When the thallium gallium fluoride TlGaF6 (R-3, #148) is calculated with r2SCAN+rVV10, the shear modulus is 27 GPa and the Young's modulus is 66 GPa.
When the magnesium manganese zirconium oxide MgMnZr2O6 (R3, #146) is calculated with r2SCAN+U, the shear modulus is 67 GPa and the Young's modulus is 176 GPa.
When the yttrium palladium silicide YPd2Si2 (I4/mmm, #139) is calculated with DFT-r2SCAN, the shear modulus is 60 GPa and the Young's modulus is 157 GPa.
We ran DFT-r2SCAN on Ca4OF6 (P4_2/nmc, #137) and found that its shear modulus is 40 GPa and its Young's modulus is 105 GPa.
When the lithium manganese fluoride LiMnF6 (R-3, #148) is calculated with r2SCAN+rVV10, the shear modulus is 25 GPa and the Young's modulus is 58 GPa.
We ran r2SCAN+rVV10 on Sn3O4 (P21/c) and found that its shear modulus is 35 GPa and its Young's modulus is 81 GPa.
We ran DFT-r2SCAN on the Sm-Pt-Cu compound SmPt3Cu2 (P6/mmm, #191) and found that its shear modulus is 74 GPa and its Young's modulus is 195 GPa.
When GeI4 (P2_1/c, #14) is calculated with r2SCAN+rVV10, the shear modulus is 5 GPa and the Young's modulus is 13 GPa.